GGA-PBEsol run on Ag4Cu5, (001) film, about 12 Å thick ({531} on the underlying cubic axes), with Rh for the outermost Ag finished: electronic DOS in a window of about ±0.2 eV centered on the Fermi energy = 0.512 states/eV per atom
r²SCAN run on CrB-type ScSi (Cmcm), (100) surface, 5.9 Å film finished: electronic DOS in a window of about ±0.2 eV centered on the Fermi energy = 1.082 states/eV per atom
HSE run on tetragonal Ca₂Sn₂AsP(1 1 0) surface (P4mm), t_film = 5.9 Å (remark: doubtful) finished: electronic DOS in a window of about ±0.2 eV centered on the Fermi energy = 0.338 states/eV per atom
GGA-PBEsol run on W5Mo4, (100) film, about 9 Å thick, with Ru for the outermost W finished: electronic DOS in a window of about ±0.2 eV centered on the Fermi energy = 0.795 states/eV per atom
GGA-PBEsol run on trigonal Ti₃WAl₂C₂(112̄0) surface (P3m1), t_film = 6.0 Å finished: electronic DOS in a window of about ±0.2 eV centered on the Fermi energy = 0.629 states/eV per atom
DFT-LDA run on orthorhombic Ca₃Al₂Si₂ (Immm) finished: electronic DOS in a window of about ±0.2 eV centered on the Fermi energy = 0.299 states/eV per atom
HSE run on monoclinic MgZr₂ (C2/m) finished: electronic DOS in a window of about ±0.2 eV centered on the Fermi energy = 0.367 states/eV per atom, average electron speed at the Fermi level = 5.666 10⁵ m/s
DFT-LDA run on tetragonal TiZn(1 0 1) surface (P4/mmm), t_film = 18.0 Å finished: electronic DOS in a window of about ±0.2 eV centered on the Fermi energy = 1.235 states/eV per atom
DFT-LDA run on rhombohedral Fe₃Ni (R3̄m) finished: electronic DOS in a window of about ±0.2 eV centered on the Fermi energy = 1.143 states/eV per atom, average electron speed at the Fermi level = 2.753 10⁵ m/s, spin polarization near the Fermi level = -40.19 %, largest local spin magnetic moment μ_spin = 2.423 Bohr magnetons
DFT-LDA run on rhombohedral Zr₂AlN (R3̄m) finished: electronic DOS in a window of about ±0.2 eV centered on the Fermi energy = 0.380 states/eV per atom, average electron speed at the Fermi level = 4.378 10⁵ m/s
r²SCAN run on tetragonal BaRuRhP₂(1 0 0) surface (I4̄m2), t_film = 7.9 Å finished: electronic DOS in a window of about ±0.2 eV centered on the Fermi energy = 0.566 states/eV per atom
r²SCAN run on tetragonal Nb₂Co(1 0 1) surface (I4/mcm), t_film = 5.7 Å finished: electronic DOS in a window of about ±0.2 eV centered on the Fermi energy = 1.184 states/eV per atom
GGA-PBEsol run on monoclinic Mg₅Ga₂ (pentamagnesium digallide) (C2/c), (0 0 1) face, t_film = 9.1 Å finished: electronic DOS in a window of about ±0.2 eV centered on the Fermi energy = 0.376 states/eV per atom
GGA-PBEsol run on tetragonal LaNi₂BiAs(1 0 0) surface (P4/nmm), t_film = 4.4 Å (remark: doubtful: the cells may differ in a second way, such as a distortion that only some of them made, so their differences needn't come from the stated change) finished: electronic DOS in a window of about ±0.2 eV centered on the Fermi energy = 0.708 states/eV per atom
GGA-PBEsol run on monoclinic Sc₅S₂(0 0 1) surface (C2/c), t_film = 15.5 Å finished: electronic DOS in a window of about ±0.2 eV centered on the Fermi energy = 1.158 states/eV per atom
GGA-PBEsol run on Ti3W4 (R-3m) finished: electronic DOS in a window of about ±0.2 eV centered on the Fermi energy = 1.108 states/eV per atom, arithmetic mean of the Voigt and Reuss shear moduli = 82.21 GPa, aggregate Young's modulus Y (VRH) = 219.4 GPa, elastic constant C11 = 334.8 GPa, elastic constant C12 = 164.2 GPa, elastic constant C13 = 169.5 GPa